Computed values

1. Hf3Cr2Mn7 (R-3m): r²SCAN states at Fermi level with spin-orbit coupling 0.77 per eV per atom, cohesive energy with spin-orbit coupling 4.00 eV/atom
2. Re2Te3Se (P-1): r2SCAN+rVV10 formation energy -0.21 eV per atom